DFT results

Ca3V2O8 [C2/m], Ta substituting for V, 1 in 8 by r²SCAN -> substitution energy E_sub -0.63 eV
thortveitite-type In₂Si₂O₇, point defect Ag(In), 1 in 6 by r2SCAN+rVV10 -> substitution energy E_sub 5.93 eV
SrSi₇P₁₀ [P1], point defect Se(P) (site 3 of 10), 1 in 20 by r2SCAN+D3(BJ)-ATM (remark: doubtful: it includes the strain energy of another functional's geometry) -> substitution energy E_sub 0.74 eV
CaF2-type NiSi₂, point defect Mn(Si), 1 in 16 by r²SCAN -> substitution energy E_sub -0.47 eV
CuHg₂BSe₄ [I4̄], point defect Al(B), 1 in 5 by N12 -> substitution energy E_sub -1.60 eV
In₃Al₃P₅As [P1], point defect Si(In) (site 2 of 3), 1 in 6 by AM05 (remark: doubtful: it includes the strain energy of another functional's geometry) -> substitution energy E_sub 0.96 eV
YAg8Al4 [C2/m], In substituting for Al, 1 in 8 by GGA-PBEsol -> substitution energy E_sub 0.59 eV
TiCu₃Zn₄ [P4/mmm], point defect Fe(Cu) (site 3 of 3), 1 in 12 by GGA-PBEsol -> substitution energy E_sub 0.95 eV
In₂GaAs₃ [R3], point defect Fe(Ga) (site 1 of 2), 1 in 4 by HSE (remark: doubtful: it includes the strain energy of another functional's geometry) -> substitution energy E_sub 1.27 eV
Fe₂TlS₂ [I4/mmm], point defect Mn(Fe), 1 in 10 by MS0 (remark: doubtful: it includes the strain energy of another functional's geometry) -> substitution energy E_sub -0.10 eV
As₅Te₇I [P1], point defect Se(As) (site 1 of 5), 1 in 10 by rev-vdW-DF2 -> substitution energy E_sub 0.54 eV
Ni₂Ge [P6₃/mmc], point defect Bi(Ge), 1 in 12 by r²SCAN -> substitution energy E_sub 2.28 eV
TiSnS₃Se [Imm2], point defect Sb(Se), 1 in 6 by r²SCAN -> substitution energy E_sub 1.32 eV
Cs2Ge3Te5 [C2/m], Ba substituting for Cs, 1 in 6 by r²SCAN -> substitution energy E_sub -1.37 eV
2H-WSe2 [P63/mmc], Si substituting for W, 1 in 8 by DFT-LDA (remark: doubtful: it includes the strain energy of another functional's geometry) -> substitution energy E_sub 3.72 eV
W2S3Se [P1], Te substituting for S (site 2 of 3), 1 in 18 by SevenNet-l3i5 (machine-learned potential) (remark: doubtful: it includes the strain energy of another functional's geometry) -> substitution energy E_sub 1.34 eV
Ti₄SiC₂S [P6̄m2], point defect P(C), 1 in 8 by r²SCAN -> substitution energy E_sub 1.07 eV
TaIrSi [P2₁/m], point defect Ga(Si) (next to 5 Ir and 4 Ta), 1 in 12 by PET-MAD-S 1.6 (machine-learned potential) -> substitution energy E_sub 1.11 eV
NiCu₂Al₂ [R3m], point defect Ga(Al) (next to 6 Al and 6 Cu), 1 in 14 by HSE -> substitution energy E_sub 0.14 eV
BaCoGa₆ [P4/mmm], point defect Ru(Co), 1 in 4 by r²SCAN -> substitution energy E_sub -0.35 eV
Y₆Pt₁₃Ga₄ [Im3̄m], point defect Au(Pt) (next to 6 Y), 1 in 26 by r2SCAN+rVV10 (remark: doubtful: it includes the strain energy of another functional's geometry) -> substitution energy E_sub 1.07 eV
Ta₂Nb₄As₃P₃ [P1], point defect Hf(Nb) (site 3 of 4), 1 in 16 by MS0 (remark: doubtful: it includes the strain energy of another functional's geometry) -> substitution energy E_sub -0.26 eV
Zr5Te6 [P-3m1], Ti substituting for Zr (site 4 of 4), 1 in 15 by GGA-PBEsol -> substitution energy E_sub 0.54 eV
In₆NP₅ [Pmm2], point defect Ge(In) (site 4 of 4), 1 in 12 by r²SCAN (remark: doubtful) -> substitution energy E_sub 1.00 eV